First-principles data

formula, space group, system, functional, remark, result
LaCo2SiP, No. 107, "neutral O_i center, calculated in a cell of 25 atoms", DFT (PBEsol), -, D(E) averaged from about 0.4 eV below to about 0.4 eV above EF 0.672 states/eV per atom; spin polarisation of the electronic states near the Fermi level 13.82 %; cell spin magnetic moment 5.349 Bohr magnetons; maximum local spin moment 0.729 Bohr magnetons
Ni8Sn2Sb, No. 71, "neutral V_Sn center, calculated in a cell of 33 atoms", DFT (r2SCAN), -, D(E) averaged from about 0.4 eV below to about 0.4 eV above EF 0.911 states/eV per atom
HfSnTe4, No. 156, "Pb_Sn center, on 1 of 4 sublattice sites", rev-vdW-DF2, -, D(E) averaged from about 0.4 eV below to about 0.4 eV above EF 0.480 states/eV per atom
Ti4Cr3N7, No. 107, -, BEEF-vdW, not the ground state, D(E) averaged from about 0.4 eV below to about 0.4 eV above EF 0.459 states/eV per atom; spin polarisation of the electronic states near the Fermi level 11.71 %; maximum local spin moment 2.467 Bohr magnetons
MgCuAs, No. 156, "neutral V_Cu center (7-fold site), calculated in a cell of 54 atoms", HSE12s, "doubtful: the average over energy may be far from the value at the Fermi level itself, and can even change the other way", D(E) averaged from about 0.4 eV below to about 0.4 eV above EF 0.054 states/eV per atom
Sc2AuAl3, R-3m, "neutral Au-on-Sc antisite, 24-atom cell", BEEF-vdW, -, D(E) averaged from about 0.4 eV below to about 0.4 eV above EF 0.654 states/eV per atom
BaSbAs2, No. 12, "Bi_Sb center, on 1 of 8 sublattice sites", mTASK, -, D(E) averaged from about 0.4 eV below to about 0.4 eV above EF 0.036 states/eV per atom
Nb5Si3, Fmmm, "Ir substituting for Nb (site 1 of 3), 1 in 20", r2SCAN+SOC, -, D(E) averaged from about 0.4 eV below to about 0.4 eV above EF 0.436 states/eV per atom
T′-La2CuO4, I4/mmm, "Br substituting for O (4-fold site), 5% Br", hybrid DFT (HSE06), -, D(E) averaged from about 0.4 eV below to about 0.4 eV above EF 0.081 states/eV per atom
Nb2GaC MAX phase, -, "Ge_Ga center, on 1 of 8 sublattice sites", DFT-LDA, -, D(E) averaged from about 0.4 eV below to about 0.4 eV above EF 0.424 states/eV per atom
HfNi2ZnAl4, I4/mmm, "neutral Hf vacancy, 32-atom cell", DFT (r2SCAN), -, D(E) averaged from about 0.4 eV below to about 0.4 eV above EF 0.375 states/eV per atom
HfTi5Nb2N8, No. 139, -, DFT (r2SCAN), -, D(E) averaged from about 0.4 eV below to about 0.4 eV above EF 0.434 states/eV per atom; Voigt–Reuss–Hill shear modulus 190.8 GPa; VRH Young's modulus 471.7 GPa; elastic stiffness coefficient c11 537.3 GPa; elastic stiffness coefficient c12 226.6 GPa; elastic stiffness coefficient c13 127.2 GPa
BaPd5, No. 191, "Sr_Ba center, on 1 of 6 sublattice sites", DFT (PBEsol), -, D(E) averaged from about 0.4 eV below to about 0.4 eV above EF 0.863 states/eV per atom
YScPt, No. 157, "Hf_Y center, on 1 of 9 sublattice sites", OFR2, -, D(E) averaged from about 0.4 eV below to about 0.4 eV above EF 0.935 states/eV per atom
La2Pd4Sb3As, P-4m2, "neutral Pd vacancy (site 2 of 3), 30-atom cell", DFT (PBEsol), -, D(E) averaged from about 0.4 eV below to about 0.4 eV above EF 0.408 states/eV per atom
IrNi2, I4/mmm, "Pt substituting for Ni, 1 in 18", optB86b-vdW, -, D(E) averaged from about 0.4 eV below to about 0.4 eV above EF 1.681 states/eV per atom